Computed values

a-In-Zn-O (cation ratio In:Zn = 2:1), In atom (bonded to 5 O; 3.55 Å from the defect) at interstitial H (charge -1; as a hydroxyl; nearest metals Zn at 2.4 Å, In at 2.8 Å, In at 2.9 Å, In at 3.0 Å and In at 3.1 Å) by r2SCAN meta-GGA (remark: not checked against measurements; a learned potential made the glass; metals trap two of the electrons, and in HSE06 such forms are almost never as stable as charge +1; without the cell's charged background, about 0.2 eV higher per unit of positive charge; with the core hole its sign may differ) -> ΔE_B(In 1s, initial state) with respect to the pristine-film In average -0.66 eV, initial-state In 1s core-level shift (CLS) from the same atom's binding energy in the pristine structure 0.12 eV
dissociation of adsorbed MoO₂Br₂ into adsorbed MoO₂Br and Br on B-precovered Mo(110) (23.2 B atoms per nm²), periodic surface cell of 1.12 square nanometres by harmonic transition-state theory on rev-vdW-DF2 (remark: this method missed its lab check on clean surfaces' barriers; a ligand has nearly left the adsorbed molecule; the saddle has no imaginary mode on a rigid slab; may be too fast, as any rise to the separated fragments isn't counted) -> log₁₀ of the forward rate constant k_f (s⁻¹) at 200 °C 11.9, log₁₀ of the forward rate constant k_f (s⁻¹) at 300 °C 12.0, log₁₀ of the forward rate constant k_f (s⁻¹) at 400 °C 12.0
ZrN (Fm-3m), in compression along [110], other stresses relaxed by r2SCAN meta-GGA -> separation of the zirconium–nitrogen neighbours most extended by the load at 10% applied compressive strain 2.309 angstrom, separation of the zirconium–nitrogen neighbours most extended by the load at 12% applied compressive strain 2.310 angstrom, separation of the zirconium–nitrogen neighbours most extended by the load at 14% applied compressive strain 2.311 angstrom, separation of the zirconium–nitrogen neighbours most extended by the load at 16% applied compressive strain 2.305 angstrom, separation of the zirconium–nitrogen neighbours most extended by the load at 18% applied compressive strain 2.297 angstrom, separation of the zirconium–nitrogen neighbours most extended by the load at 20% applied compressive strain 2.289 angstrom
gas-phase oxidative addition of SiH₄ at Ir(hfac)(CO)₂ to form IrH(SiH₃)(hfac)(CO)₂, hfac: hexafluoroacetylacetonate by PW6B95-D3(BJ)//ωB97X-D3(BJ) (remark: the same calculation in ωB97M-V missed its lab check on transition metals' reaction enthalpies) -> enthalpy change of the reaction at 298 K -25.0 kJ mol⁻¹
amorphous Al₂O₃ bearing 7.2 OH groups per square nanometer, C atom (bonded to 3 H and C; 2.6 Å above the adsorbate-free surface's top heavy atom) of intact adsorbed Zr(NEtMe)4, at a coverage of 0.45/nm² by PBEsol ΔSCF on r2SCAN+rVV10 geometries (remark: its lab check passed, but had no case like this; one small patch, and a learned potential made the glass; the surface is metastable, as it has a lower form; at best metastable, as a reacted form is lower; a bond of the surface opens) -> E_B(C 1s) (adsorbate-free surface E_vac = 0, calibrated to one experimental line) 289.71 eV
O vacancy with added 2 H near the interface of SiO2 on Si(001) (model 2), within non-crystalline SiO₂, 1.4 Å from interface no. 1 by r2SCAN meta-GGA (remark: one site in one model; not checked against measurements) -> energy of passivation with H₂ molecules as the source or sink of atoms (E_F midway between the Si VBM and CBM, negative if exothermic) -0.53 eV
α-cristobalite SiO₂(101) at 4.9 NH₂/nm², etch step (*O)3Si(OH) + H2O(g) → (*O)2Si(OH)2 + *OH (H2O breaking the Si-O back bond, with a neighbouring group of the surface as the proton's relay), lateral cell size: 1.63 nm² by HSE06-D3(BJ)//r2SCAN+rVV10 with a CCSD(T) cluster correction (remark: r2SCAN+rVV10 missed its lab check on barriers; a higher saddle may lie on the way; the surface is metastable, as it has a lower form) -> activation barrier relative to the adsorbed reactants 1.92 eV, TS energy relative to isolated reactants 1.42 eV, activation energy of the reverse reaction 1.32 eV
organosilicate glass (SiCOH) with 25% of its bridges as Si-CH₂-Si (Si₃₂C₁₆O₄₈H₃₂ model), reaction Si-C + H2S → Si-SH + H-C of one molecule with one Si-C bond, representative scissile bond of 1.84 Å, attacked Si center bearing 3 O and 1 C, departing C bearing 2 H and 2 Si, angled 110°, 110° and 110° from that bond by PBE0-D3(BJ) on r2SCAN+rVV10 geometries (remark: the glass is a bond-switching model) -> calculated E_g(Γ) before the molecule arrives 7.01 eV, calculated zone-centre energy gap of the cell before the neighbouring molecule reacts 6.93 eV, calculated transition-state band gap at Γ 4.95 eV, calculated zone-centre energy gap of the cell at the product geometry 6.67 eV
InGaZnO₄ in the amorphous state, Zn atom (with a share of the trapped electrons; neighbours O at 1.94, 1.99 and 1.99 Å; nearest metal In at 2.58 Å; 2.2 Å from the defect) at an O vacancy with one H 2.7 Å away (charge -1; as H on metal; the missing O was bonded to 1 In and 3 Zn; the metals nearest to the vacant site are In at 1.4 Å, Zn at 2.2 Å, Zn at 2.4 Å, Zn at 3.0 Å and In at 3.2 Å) by r2SCAN meta-GGA (remark: not checked against measurements; a learned potential made the glass; metals trap two of the electrons, and in HSE06 such forms are almost never as stable as charge +1; includes a lasting rearrangement of the glass; without the cell's charged background, about 0.2 eV higher per unit of positive charge; with the core hole its sign may differ) -> ΔE_B(Zn 1s, initial state) with respect to the pristine-film Zn average 0.20 eV, initial-state Zn 1s core-level shift (CLS) from the same atom's binding energy in the pristine structure 0.09 eV
clean Ge(111) 2×2 surface with Ge adatoms, reaction P(SiH3)3(g) → P(SiH3)2* + SiH3* (dissociative adsorption; P(SiH3)2 goes to the Ge adatom and SiH3 to the Ge rest atom) at an adatom and the nearest rest atom (bare Ge and bare Ge), 1.66 nm² simulation cell by HSE06-D3(BJ)//r2SCAN+rVV10 (remark: not checked against measurements) -> adsorption energy prior to reaction, negative for binding -1.14 eV, reaction energy from separated reactants to product -1.86 eV
amorphous In-Ga-Zn oxide (In:Ga:Zn = 1:3:6), Zn atom (neighbours O at 1.86, 1.95 and 2.05 Å; H at 1.67 Å; nearest metal Zn at 2.72 Å; 1.67 Å from the defect) at interstitial H (charge -1; as H on metal; nearest metals Zn at 1.7 Å, Ga at 1.9 Å, Zn at 2.1 Å, Ga at 2.4 Å and Zn at 2.9 Å) by HSE06 on r2SCAN geometries (remark: such values missed their lab check; a learned potential made the glass; usually not the lowest form at this charge) -> ⁶⁷Zn NMR quadrupolar coupling parameter C_Q -25.4 MHz, asymmetry η_Q of the quadrupole coupling tensor 0.23
the second intermediate in the aqueous cleavage of the Si-Si bond of Si(OH)2-Si on an edge of a ten-atom cage cut from silicon and capped with H, as on a (100) face (a cluster model of silicon) by OH⁻ with N(CH3)4⁺, 3 further explicit waters, etchant at 1 mol/L, its parts already together, associative path; at this point: with the bond broken and a new group on the center by ωB97M-V/SMD//B3LYP-D4 -> partial charge on the central Si from IAO population analysis 1.54 e, IAO charge on the leaving Si -0.41 e